Computed values

Rb2CaMgSb2 in P-4m2; SOGGA; G_Hill 11.93 GPa; polycrystalline Young's modulus (Hill) 30.16 GPa; C11 44.07 GPa; C12 9.53 GPa; C13 13.42 GPa
RbScGeCl6 in P312; GAM; G_Hill 5.62 GPa; polycrystalline Young's modulus (Hill) 15.16 GPa; C11 32.70 GPa; C12 21.96 GPa; C13 11.70 GPa
BaZrV2O8 in P-3m1; DFT (PBEsol); G_Hill 26.69 GPa; polycrystalline Young's modulus (Hill) 70.98 GPa; C11 125.7 GPa; C12 65.92 GPa; C13 38.37 GPa
BeCu2GeSeS3 in Cm; DFT (PBEsol); G_Hill 39.21 GPa; polycrystalline Young's modulus (Hill) 102.1 GPa; maximum zone-centre vibrational frequency of the computational cell 549.3 cm-1; ΔE_mix vs. I-42m BeCu2GeS4 and I-42m BeCu2GeSe4 4.183 meV atom⁻¹; νH 0.302; longitudinal wave velocity of the polycrystalline aggregate 5.515 km/s
ScAuTe2 in R-3m; PET-OMat-S (machine-learned potential); G_Hill 10.24 GPa; polycrystalline Young's modulus (Hill) 28.26 GPa; C11 42.04 GPa; C12 19.53 GPa; C13 38.10 GPa; C33 158.2 GPa
Cs2FeF5 in P4/mmm; MACE-MPA-0+D3(BJ) (machine-learned potential); G_Hill 14.07 GPa; polycrystalline Young's modulus (Hill) 34.85 GPa; maximum zone-centre vibrational frequency of the computational cell 519.1 cm-1; νH 0.238; longitudinal wave velocity of the polycrystalline aggregate 3.337 km/s; transverse acoustic velocity vT in polycrystalline form 1.956 km/s
In3AlP3Bi in Cm; PET-OMat-S+D3(BJ) (machine-learned potential); G_Hill 23.41 GPa; polycrystalline Young's modulus (Hill) 61.63 GPa; νH 0.317; longitudinal wave velocity of the polycrystalline aggregate 4.071 km/s; transverse acoustic velocity vT in polycrystalline form 2.110 km/s; ΘD (elastic) 235.6 K
ordered PtCo2Al0.5Ga2.5 in I4/mmm; SevenNet-l3i5 (machine-learned potential); G_Hill 41.12 GPa; polycrystalline Young's modulus (Hill) 114.8 GPa; C11 247.5 GPa; C12 136.4 GPa; C13 169.5 GPa; C33 211.7 GPa
Na2LiTaO4 in Cm; SevenNet-l3i5 (machine-learned potential); G_Hill 25.11 GPa; polycrystalline Young's modulus (Hill) 66.25 GPa; maximum zone-centre vibrational frequency of the computational cell 716.8 cm-1; νH 0.319; longitudinal wave velocity of the polycrystalline aggregate 4.245 km/s; transverse acoustic velocity vT in polycrystalline form 2.188 km/s
ZrZn2Ge in P4/mmm; PET-MAD-S 1.6 (machine-learned potential); G_Hill 56.16 GPa; polycrystalline Young's modulus (Hill) 143.3 GPa; C11 185.6 GPa; C12 94.40 GPa; C13 68.81 GPa; C33 140.3 GPa
Ba6Cu2AuBi3 in Immm; PET-MAD-S 1.6 (machine-learned potential); G_Hill 13.07 GPa; polycrystalline Young's modulus (Hill) 33.88 GPa; νH 0.296; longitudinal wave velocity of the polycrystalline aggregate 2.591 km/s; transverse acoustic velocity vT in polycrystalline form 1.395 km/s; ΘD (elastic) 139.7 K
NaIrS2 in R-3m; PET-MAD-S 1.6+D3(BJ) (machine-learned potential); G_Hill 42.36 GPa; polycrystalline Young's modulus (Hill) 106.9 GPa; C11 170.8 GPa; C12 53.12 GPa; C13 44.57 GPa; C33 86.10 GPa
Au6AgPd in Cmmm; PET-MAD-S 1.6 (machine-learned potential); G_Hill 26.92 GPa; polycrystalline Young's modulus (Hill) 75.11 GPa; νH 0.395; longitudinal wave velocity of the polycrystalline aggregate 3.056 km/s; transverse acoustic velocity vT in polycrystalline form 1.271 km/s; ΘD (elastic) 165.2 K
stannite-type Cu2CdGeTe4; DFT (PBEsol); G_Hill 21.27 GPa; polycrystalline Young's modulus (Hill) 56.30 GPa; C11 71.84 GPa; C12 45.15 GPa; C13 44.10 GPa; C33 68.81 GPa
GeSn2Se6 in C2/m; rVV10; G_Hill 13.97 GPa; polycrystalline Young's modulus (Hill) 37.02 GPa; νH 0.325
HfSi2GeO8 in Cmm2; SevenNet-l3i5 (machine-learned potential); G_Hill 135.5 GPa; polycrystalline Young's modulus (Hill) 338.9 GPa; νH 0.250; longitudinal wave velocity of the polycrystalline aggregate 8.034 km/s; transverse acoustic velocity vT in polycrystalline form 4.637 km/s; ΘD (elastic) 722.2 K